First-principles data

15R-zinc monosulfide by GGA-PBE -> E_form -0.8 eV/atom [observed: ZnS (phase not stated): formation enthalpy = -48.5 kcal/mol (298 K)]
PdNiSi4 in R-3m by GGA-PBE (remark: doubtful: it includes the strain energy of another functional's geometry) -> E_form -0.2 eV/atom